DFT results

Crystal  Symmetry  Case  Theory  Result
GeSnSTe  P4/mmm  at 6 GPa  LDA  volume 23 Å3/atom
BrCuH3N  P21, #4  -  OFR2  CBM effective mass 0.36 m_0
Co3GaTi2  R-3m, #166  -  MACE-MPA-0 (machine-learned potential)  lowest q = 0 optical phonon frequency ν_opt (minus sign if imaginary) 58.26 cm-1
C6H9BF3NO  P21/c  -  r²SCAN+D3(BJ)  GH 7.83 GPa; polycrystalline Young's modulus (Hill) 20.19 GPa; Hill-averaged Poisson ratio 0.289
L12 AgPt3  -  [110] axis strained uniaxially by +1%  SCAN  mean Fermi speed 4.189 10⁵ m/s
AuCuLi8  I41/a, #88  (001) in-plane biaxial strain of -1%  optPBE-vdW  volume 16 Å3/atom
Be3Cd3SeTe5  P3m1, #156  cell parameters taken from Be3Zn3SeTe5  SCAN+rVV10  CBM effective mass 0.22 m_0
BiCaIn2  P4/mmm, #123  -  LAK  DOS within ~0.2 eV of EF 0.434 states/eV per atom